Simulation summary

r²SCAN+rVV10 gives NF3/α-cristobalite SiO2(101), single-silanol density 4.9 nm⁻² (0.61 intact molecules per nm²) a closest nonbonded contact between adsorbate N and surface Si of 3.38 Å and a largest change in d(F–N) from the free to the adsorbed molecule of 0.010 Å.
r²SCAN with HSE06 band edges gives a C atom occupying a Ba lattice site (C_Ba) in rhombohedral BaTiO3 in R3m (optimal growth conditions for doping, C at 0 eV and Ba at -4.23 eV on a chemical-potential scale where the pure elements are 0) (remark: not checked against measurements) a formation energy at the VBM for charge state +2 of -1.85 eV, a formation energy at the VBM for charge state 0 of 4.79 eV and a formation energy for EF in the middle of the band gap of 2.11 eV.
r2SCAN predicts that interstitial H in amorphous InGaZnO4 of low density (5.24 g/cm³) (charge 0, with H bonded to Zn at 1.76 Å, and 2.49 Å from the nearest O) (remark: a learned potential made the glass) has a net Bader charge of H of -0.07 e.
ωB97M-V//ωB97X-D3(BJ) gives gaseous Hdmap (name: 1-dimethylamino-2-propanol) a N 2p AO contribution to the ionized MO (vertical ionization) of 64 %, a H 1s AO contribution to the ionized MO (vertical ionization) of 22 %, a C 2p AO contribution to the ionized MO (vertical ionization) of 6 % and a √⟨r²⟩ of the orbital emptied upon vertical ionization of 1.6 Å.
r²SCAN-D4//ωB97X-D3(BJ) gives the gas-phase dissociative ionization e⁻ + FeF2(CO)4 → FeF(CO)4⁺ + F + 2 e⁻ (remark: not checked against measurements; a ground state's spin is unsure) a 0 K thermochemical limit for the reaction of 12.30 eV.
ωB97X-D3(BJ) gives the gas-phase reaction CH3CH2SH + Si(O)(OSiH3)2 → Si(OH)(OSiH3)2(SCH2CH3) (second reactant: a molecular model of a silanone, which is an Si=O; surface modeled: silica) a reaction entropy ΔSr (298 K, 1 bar) of -182.2 J/(mol K) and a change in zero-point energy on reaction of 12.2 kJ mol⁻¹.
HISS predicts that the Sb–Cl complex (Sb_Si–Cl_i) in diamond cubic Si in Fd-3m (total magnetic moment 1 μB for q = +1 and 0 μB for q = 0, metastable configuration at q = 0) (remark: one charge is never the lowest (negative U); the pair isn't bound at some charges; this method missed its lab check) has a charge-state transition level (+/0) referenced to the VBM of 1.06 eV and a charge-state transition level (+/0) under the CBM of 0.36 eV.
RPBE//rev-vdW-DF2 predicts that the elementary step CH3CH(CH3)OH* → CH3CH(CH2)OH* + H* on EtCp-covered Ru(0001) (1.9 EtCp nm⁻²) (slab area 1.59 × 10⁻¹⁴ cm² per cell) (remark: the clean surface's cell may differ in width) has a TS energy shift, covered minus clean surface, gas-referenced of 1.10 eV.
PBEsol + Boltzmann transport with a constant relaxation time gives hexagonal RhB (relaxed using the r2SCAN functional) (remark: the same calculation in r2SCAN missed its lab check on Hall coefficients for a constant mean free path; a component's sign depends on the scattering that is assumed) a 295 K ordinary Hall coeff. (low field, B along a, − for electrons, + for holes) of 2.72 ×10⁻¹⁰ m³/C, a low-field ordinary RH (295 K, H ∥ c) of 0.692 ×10⁻¹⁰ m³/C and an ordinary Hall coefficient R0 in the weak-field limit at 295 K, averaged over directions (negative for electron-like carriers) of 2.05 ×10⁻¹⁰ m³/C.
HISS predicts that an O vacancy with added 2 H near the interface of amorphous Al2O3 on amorphous InGaZnO4 (0.7 Å into the amorphous InGaZnO4 from interface 2) (remark: one site in one model; one charge is only metastable; the glass itself may hold the carrier; the same calculation in HSE06 missed its lab check) has a (+2/0) charge transition level above the VBM of amorphous InGaZnO4 of 3.99 eV.
LDA gives a 3-layer stack of H-MoTe2 in AbA BcB CbC stacking (stacking order: bottom → top, anions: uppercase) (remark: not checked against measurements) an interplanar spacing across the van der Waals gap between layers 1 and 2 from the bottom of 3.336 Å and an interplanar spacing across the van der Waals gap between layers 2 and 3 from the bottom of 3.281 Å.
RPBE//rev-vdW-DF2 gives the dissociation of adsorbed CH3I into adsorbed CH3 and I on the Al/Co-terminated CoAl(110) surface (remark: the program warned about an electronic state) a forward barrier Ea,fwd, referenced to the adsorbed reactant of 0.45 eV and an Ea,app (from the gas-phase reactant) of 0.16 eV.
ωB97M-V//r²SCAN+rVV10 predicts that the reaction O-H* + AlMe2(OiPr) → O-AlMe(OiPr)* + CH4 (first ligand exchange) on hydroxylated m-ZrO2(001) (7.5 bridging OH nm⁻²) (slab model with a 1.07 nm² lateral cell) (remark: r2SCAN+rVV10 missed its lab check on barriers) has an activation barrier relative to the adsorbed state of 0.91 eV, a transition-state energy relative to the separated reactants of -1.89 eV and an energy barrier of the reverse surface reaction, from adsorbed products of 1.00 eV.
LAK on r²SCAN geometries gives an O atom (bonded to 3 In and 1 Ga; 3.90 Å from the defect) at an O vacancy holding one H (charge +1; as H on metal; the missing O was bonded to 2 In and 2 Zn; nearest metals Zn at 2.2 Å, In at 2.2 Å, Zn at 2.6 Å, Zn at 2.6 Å and In at 2.7 Å) in amorphous In-Ga-Zn-O (In:Ga:Zn = 5:1:6) (remark: such values missed their lab check; a learned potential made the glass) a ¹⁷O quadrupole coupling C_Q (eQV_zz/h) of 2.08 MHz.
r²SCAN + harmonic transition-state theory predicts that H migration by the interstitial mechanism in MoP in P-6m2 (no tunneling, in the fastest direction, along [001], under 1 bar of H2, as if the solution stayed dilute and no compound formed) (remark: not checked against measurements) has a log10 P (permeability in atoms/m/s, T = 100 °C) of -6.5, a log10 P (permeability in atoms/m/s, T = 400 °C) of 5.0 and a log10 P (permeability in atoms/m/s, T = 800 °C) of 10.4.
rev-vdW-DF2//r²SCAN+rVV10 predicts that the reaction N-H* + Ru(dmbd)(CO)3 → N-Ru(CO)3(dmbd·H)* (Ru(dmbd)(CO)3 = tricarbonyl(2,3-dimethylbutadiene)ruthenium) on amorphous Si3N4 film surface with NH2 and NH site densities of 4.3 and 4.3 nm⁻², respectively (1.16 nm² of surface per supercell) (remark: r2SCAN+rVV10 missed its lab check on barriers; a lower path may exist; its edge-sharing tetrahedra may be unusually reactive; one patch of a glass that a learned potential made; the slab has a lower form) has an activation energy from the adsorbed state of 1.90 eV and a transition-state energy relative to the separated reactants of 1.24 eV.